Compound  System  Theory  Remark  Result
the reaction CH3CH2I* → CH2CH2I* + H* on Ir(111) precovered with 11.6 F per nm²  1.03 nm² cell  harmonic transition-state theory on RPBE//rev-vdW-DF2  any barrier to entering the layer is left out  log10 of the reactive sticking coefficient at 300 °C, neglecting site blocking by the layer -8.1
reaction Ru(hfac)2(CO)2* → Ru(hfac)2(CO)* + CO* on Ru(0001) precovered with 0.6 hfac per nm²  1.59 nm² cell, hfac: hexafluoroacetylacetonate  harmonic transition-state theory on r2SCAN+rVV10//rev-vdW-DF2  the same calculation in rev-vdW-DF2 missed its lab check on clean surfaces' barriers; any barrier to entering the layer is left out; may be too fast, as any rise to the separated fragments isn't counted  log10 of the reactive sticking coefficient at 300 °C, neglecting site blocking by the layer 0.0
the reaction SiCl2* → SiCl* + Cl* on Si-terminated Mo3Si(110) precovered with 4.4 Cl per nm²  1.35 nm² cell  harmonic transition-state theory on RPBE//rev-vdW-DF2  any barrier to entering the layer is left out  log10 of the reactive sticking coefficient at 300 °C, neglecting site blocking by the layer 0.0
dissociation of adsorbed Al(CH₃)₂Cl into adsorbed Al(CH₃)Cl and CH₃ on Al-terminated RuAl(100) with 13.0 preadsorbed F atoms per nm²  supercell area of 1.07 nm²  harmonic transition-state theory on optB88-vdW//rev-vdW-DF2  the same calculation in rev-vdW-DF2 missed its lab check on clean surfaces' barriers; the barrier may be too high, as the path starts above the reactants' lowest state; the surface itself rearranges; the layer rearranges into a higher form than its reference, and a lower one may exist; any barrier to entering the layer is left out; may be too fast, as any rise to the separated fragments isn't counted  log10 of the reactive sticking coefficient at 300 °C, neglecting site blocking by the layer -0.1
reaction Rh(EtCp)(cod)* → Rh(cyclo[CH2CH2CHCHCH2CHCHCH])(EtCp)* + H* on Rh(111) precovered with 1.3 (EtCp) per nm²  1.57 nm² cell, cod: 1,5-cyclooctadiene  harmonic transition-state theory on optB88-vdW//rev-vdW-DF2  the same calculation in rev-vdW-DF2 missed its lab check on clean surfaces' barriers; any barrier to entering the layer is left out; may be too fast, as any rise to the separated fragments isn't counted  log10 of the reactive sticking coefficient at 300 °C, neglecting site blocking by the layer 0.0
reaction Ti(CH3)Cl3* → Ti(CH2)Cl3* + H* on Al-terminated γ-TiAl(110) precovered with 8.8 CH3 per nm²  supercell area of 1.37 nm²  harmonic transition-state theory on rev-vdW-DF2  this method missed its lab check on clean surfaces' barriers; the layer has a lower arrangement that the search missed; the surface itself rearranges; the search may have missed a lower arrangement of the layer; may include a further rebuilding of the surface; the layer is metastable; any barrier to entering the layer is left out; only an estimate, as no saddle converged; may be too fast, as any rise to the separated fragments isn't counted  log10 of the reactive sticking coefficient at 300 °C, neglecting site blocking by the layer -7.2
AlI₃* → AlI₂* + I* on F-precovered Al/Ir-terminated IrAl(110) (9.8 F/nm²)  supercell area of 1.02 nm²  harmonic transition-state theory on optB88-vdW//rev-vdW-DF2  the same calculation in rev-vdW-DF2 missed its lab check on clean surfaces' barriers; the layer has a lower arrangement that the search missed; the barrier may be too high, as the path starts above the reactants' lowest state; the saddle has no imaginary mode on a rigid slab; the surface itself rearranges; the layer rearranges into a higher form than its reference, and a lower one may exist; the search may have missed a lower arrangement of the layer; may include a further rebuilding of the surface; may be too fast, as any rise to the separated fragments isn't counted  log10 of the reactive sticking coefficient at 300 °C, neglecting site blocking by the layer 0.0
the reaction Ni(CO)4* → Ni(CO)3* + CO* on Ni-terminated δ-Ni2Si(100) (axes b < a < c) precovered with 7.6 H per nm²  1.05 nm² cell  harmonic transition-state theory on r2SCAN+rVV10//rev-vdW-DF2  the same calculation in rev-vdW-DF2 missed its lab check on clean surfaces' barriers; the barrier may be too high, as the path starts above the reactants' lowest state; the layer rearranges into a higher form than its reference, and a lower one may exist; may be too fast, as any rise to the separated fragments isn't counted  log10 of the reactive sticking coefficient at 300 °C, neglecting site blocking by the layer 0.0
reaction Mo((CH3)3CN)2(N(CH3)2)2* → Mo((CH3)3CN)2(N(CH3)2)* + N(CH3)2* on Si-terminated tetragonal MoSi2(112) precovered with 19.4 Mo per nm²  supercell area of 1.65 nm²  harmonic transition-state theory on r2SCAN+rVV10//rev-vdW-DF2  the same calculation in rev-vdW-DF2 missed its lab check on clean surfaces' barriers; no saddle, as the path falls straight to the products; may be too fast, as any rise to the separated fragments isn't counted  log10 of the reactive uptake coefficient per gas-surface collision at T = 300 °C 0.0
decomposition of surface-bound MoOCl₃ to surface-bound MoCl₃ and O on Mo(110) with 10.7 coadsorbed CO per nm²  supercell area of 1.12 nm²  harmonic transition-state theory on rev-vdW-DF2  this method missed its lab check on clean surfaces' barriers; the saddle has no imaginary mode on a rigid slab; an earlier saddle may be higher; may be too fast, as any rise to the separated fragments isn't counted  log10 of the reactive sticking coefficient at 300 °C, neglecting site blocking by the layer -0.2
reaction HF* → F* + H* on Si-terminated PtSi(011) (axes b < a < c) precovered with 5.7 F per nm²  supercell area of 1.58 nm²  harmonic transition-state theory on r2SCAN+rVV10//rev-vdW-DF2  the same calculation in rev-vdW-DF2 missed its lab check on clean surfaces' barriers; the surface itself rearranges; counts from the reactant's rearranged layer; the top may be too high, as its layer is in a higher form than the reactant's  log10 of the reactive sticking coefficient at 300 °C, neglecting site blocking by the layer -9.8
reaction SiH₄* → SiH₃* + H* on Si-terminated TaSi₂(101̄2) precovered with 7.9 CH₃O per nm²  supercell area of 1.53 nm²  harmonic transition-state theory on RPBE//rev-vdW-DF2  the layer has a lower arrangement that the search missed; the surface itself rearranges; counts from the reactant's rearranged layer; the top may be too high, as its layer is in a higher form than the reactant's; the search may have missed a lower arrangement of the layer; may include a further rebuilding of the surface; any barrier to entering the layer is left out  log10 of the reactive sticking coefficient at 300 °C, neglecting site blocking by the layer -16.8